{"compound": "BaCo3La2O9", "space_group": "P-1", "method": "r2SCAN+U", "per-atom electron population of the occupied Co(3d) states": 6.8, "occupied Co 3d band center relative to the valence band maximum [eV]": -4.50, "per-atom electron population of the occupied O(2p) states": 5.0, "occupied O 2p band center relative to the valence band maximum [eV]": -2.48}
{"compound": "Al8GaZn2", "space_group": "C2/m", "method": "DFT-r2SCAN", "per-atom electron population of the occupied Al(3p) states": 2.2, "occupied Al 3p band centre relative to E_F [eV]": -4.56}
{"compound": "AuBa6Pd3", "space_group": "P21/m", "method": "DFT-r2SCAN", "per-atom electron population of the occupied Ba(5p) states": 6.0, "occupied Ba 5p band centre relative to E_F [eV]": -14.27, "per-atom electron population of the occupied Pd(4d) states": 9.7, "occupied Pd 4d band centre relative to E_F [eV]": -2.87, "per-atom electron population of the occupied Au(5d) states": 9.9, "occupied Au 5d band centre relative to E_F [eV]": -4.52}
{"compound": "C9H16N2O3", "space_group": "P-1", "method": "r2SCAN+rVV10", "per-atom electron population of the occupied C(2p) states": 2.7, "occupied C 2p band center relative to the valence band maximum [eV]": -4.73, "per-atom electron population of the occupied H(1s) states": 0.7, "occupied H 1s band center relative to the valence band maximum [eV]": -4.63, "per-atom electron population of the occupied O(2p) states": 4.7, "occupied O 2p band center relative to the valence band maximum [eV]": -3.13}
{"compound": "GaNi5Ti6", "space_group": "P-1", "method": "DFT-r2SCAN", "per-atom electron population of the occupied Ti(3d) states": 2.9, "occupied Ti 3d band centre relative to E_F [eV]": -2.00, "per-atom electron population of the occupied Ni(3d) states": 8.8, "occupied Ni 3d band centre relative to E_F [eV]": -2.44, "per-atom electron population of the occupied Ga(4s) states": 1.3, "occupied Ga 4s band centre relative to E_F [eV]": -7.19}
{"compound": "HfIrMgPt", "space_group": "F-43m", "method": "DFT-r2SCAN", "per-atom electron population of the occupied Hf(5d) states": 3.1, "occupied Hf 5d band centre relative to E_F [eV]": -3.61, "per-atom electron population of the occupied Ir(5d) states": 8.2, "occupied Ir 5d band centre relative to E_F [eV]": -3.06, "per-atom electron population of the occupied Pt(5d) states": 9.0, "occupied Pt 5d band centre relative to E_F [eV]": -4.13}
{"compound": "CdHgSeTe", "space_group": "R3m", "method": "r2SCAN+rVV10", "per-atom electron population of the occupied Hg(5d) states": 10, "occupied Hg 5d band centre relative to E_F [eV]": -6.96, "per-atom electron population of the occupied Cd(4d) states": 10, "occupied Cd 4d band centre relative to E_F [eV]": -8.70, "per-atom electron population of the occupied Te(5s) states": 1.9, "occupied Te 5s band centre relative to E_F [eV]": -11.24}
{"compound": "SrTe6Y5", "space_group": "C2/m", "method": "r2SCAN+rVV10", "per-atom electron population of the occupied Y(4d) states": 2.3, "per-atom electron population of the occupied Te(5s) states": 1.6, "occupied Te 5s band centre relative to E_F [eV]": -12.86, "per-atom electron population of the occupied Te(5p) states": 4.6, "occupied Te 5p band centre relative to E_F [eV]": -4.54}
{"compound": "Al4AuSc5", "space_group": "P4/mmm", "method": "DFT-r2SCAN", "per-atom electron population of the occupied Sc(3d) states": 2.0, "occupied Sc 3d band centre relative to E_F [eV]": -2.06, "per-atom electron population of the occupied Au(5d) states": 9.6, "occupied Au 5d band centre relative to E_F [eV]": -5.35, "per-atom electron population of the occupied Al(3p) states": 2.4, "occupied Al 3p band centre relative to E_F [eV]": -2.77}
{"compound": "La3OSn", "space_group": "Imm2", "method": "r2SCAN+rVV10", "per-atom electron population of the occupied La(5d) states": 1.9, "occupied La 5d band centre relative to E_F [eV]": -1.91, "per-atom electron population of the occupied La(4f) states": 0.2, "occupied La 4f band centre relative to E_F [eV]": -2.05, "per-atom electron population of the occupied Sn(5s) states": 1.4, "occupied Sn 5s band centre relative to E_F [eV]": -7.08}
{"compound": "Pb5Bi2Po2S6", "space_group": "P-3m1", "method": "r2SCAN+rVV10", "per-atom electron population of the occupied Po(6p) states": 4.2, "occupied Po 6p band center relative to the valence band maximum [eV]": -2.19, "per-atom electron population of the occupied S(3p) states": 4.7, "occupied S 3p band center relative to the valence band maximum [eV]": -2.67}
{"compound": "TlSnS3", "space_group": "P-1", "method": "r2SCAN+rVV10", "per-atom electron population of the occupied Tl(6s) states": 1.9, "occupied Tl 6s band center relative to the valence band maximum [eV]": -4.06, "per-atom electron population of the occupied Tl(6p) states": 0.9, "per-atom electron population of the occupied Sn(5s) states": 1.2, "occupied Sn 5s band center relative to the valence band maximum [eV]": -8.16, "per-atom electron population of the occupied Sn(5p) states": 2.0}